Formula	Case	Theory	Average H–Zr bond length over 2 bonds to the defect H [angstrom]
monoclinic zirconium dioxide	hydrogen at an interstitial site (H_i), charge state -1, C1 symmetry	HSE06 at r²SCAN's lattice	2.013